Computed values

Li2MnSnS4 (Pc, monoclinic) / HSE06 / ε_inf 4.41 / refractive index 2.10 / double refraction 0.051 / R (below E_g) 0.126 / electronic polarizability α_e 22.5 Å³ per formula unit
Ca4Mg3H14 (P-62m, hexagonal) / r2SCAN / ε_inf 4.02 / ε_0 − ε_∞ 9.01 / refractive index 2.01 / double refraction 0.063 / R (below E_g) 0.112 / electronic polarizability α_e 27.4 Å³ per formula unit
α-ZnP2O6 (C2/c) / HSE06 / ε_inf 2.68 / refractive index 1.64 / double refraction 0.017 / R (below E_g) 0.059 / electronic polarizability α_e 8.78 Å³ per formula unit [measured: ZnP2O6 (amorphous): refractive index = 1.526 (at 546.06 nm, melt-quenched glass)]
Cs2NaTiF6 (C2/m) / r2SCAN+U and HSE06 (remark: has imaginary modes) / ε_inf 2.21 / refractive index 1.49 / double refraction 0.004 / R (below E_g) 0.038 / electronic polarizability α_e 12.1 Å³ per formula unit / highest longitudinal-optic (LO) polar mode frequency 559 cm⁻¹
BaCa3Te4 (P63/mmc) / HSE06 / ε_inf 5.72 / refractive index 2.39 / double refraction 0.063 / R (below E_g) 0.168 / electronic polarizability α_e 40.2 Å³ per formula unit
NaGdMgWO6 (P2_1, monoclinic) / r2SCAN and HSE06 / ε_inf 3.82 / ε_0 − ε_∞ 12.5 / refractive index 1.96 / double refraction 0.060 / R (below E_g) 0.104 / electronic polarizability α_e 13.4 Å³ per formula unit
PdSiSe3 (C2/m) / r2SCAN and r2SCAN+rVV10 / ε_inf 8.01 / ε_0 − ε_∞ 0.87 / refractive index 2.83 / double refraction 0.835 / R (below E_g) 0.228 / electronic polarizability α_e 20.0 Å³ per formula unit
LiMoO2 (R-3m, rhombohedral) / r2SCAN+U and HSE06 / ε_inf 5.81 / ε_0 − ε_∞ 10.9 / refractive index 2.41 / double refraction 0.784 / R (below E_g) 0.171 / electronic polarizability α_e 5.97 Å³ per formula unit